{"compound": "BHCl2 on Rh(100)", "method": "r²SCAN+rVV10//rev-vdW-DF2", "remark": "the same calculation in rev-vdW-DF2 missed its lab check", "E_ad (negative = bound) [eV]": -2.33, "formation energy w.r.t. HCl(g) + BH3(g) + H2(g) [eV]": -4.10}
{"compound": "CH3CH(CH3)OH adsorbed on PF3-precovered Mo(110) with 3.6 PF3 per nm²", "system": "lateral cell area: 1.12 nm²", "method": "RPBE//rev-vdW-DF2", "remark": "the same calculation in rev-vdW-DF2 missed its lab check on clean surfaces", "E_ad (negative = bound) [eV]": -0.21, "change in adsorbate binding energy from the clean surface (positive = weakened, negative = strengthened) [eV]": -0.08}